First-principles data

Within r²SCAN, Nb3TcO10 (I4/mmm, #139) is found to have a maximum atomic magnetic moment μ_max of 0.61 μB, a magnetization of 0.00 T, a magnitude of the spin polarization at the Fermi level of 0.00 % and an energy of the lowest non-ferromagnetic order relative to the ferromagnetic state of -55 meV per magnetic atom.
MgTa2N4 (I-42d, #122) was studied in r²SCAN, where its ΔH_f equals -1.27 eV atom⁻¹.
The (100) surface of NaSbF6 (Fm-3m) was studied in r²SCAN, where its surface energy γ equals 0.12 J m⁻².
The (11-20) surface of Nd3Tb3CrSbTe (P-6) was studied in GGA-PBEsol, where its surface energy γ equals 0.91 J m⁻².
Within r²SCAN+rVV10, TiAlAs2 (Pnma, #62) is found to have a net magnetic moment μ of 0.00 Bohr magnetons per atom.
Within r²SCAN+rVV10, BeCN2 (I-42d, #122) is found to have a net magnetic moment μ of 0.00 Bohr magnetons per atom.
Within r²SCAN+DMFT at 600 K with a fixed double counting, paramagnetic, Li8Sr4Fe4Al4As11P (Cmm2, #35) (double counting: fixed, bands: r2scan, kelvin: 600) is found to have a gap in the paramagnetic DMFT spectral function of 0.0 eV, a largest long-time local moment (z component, paramagnetic DMFT) of 0.90 μB and a maximum root-mean-square z component of the instantaneous local moment in DMFT of 2.05 μB.
NiPd2O3 (Pnma, #62) was studied in r²SCAN+U, where its volume equals 11.7 Å³/atom.